{"compound": "SnSi3Ge4", "space_group": "P-43m", "method": "LDA", "energy of mixing from SiGe and SnGe in the F-43m structure [meV/atom]": 32.65}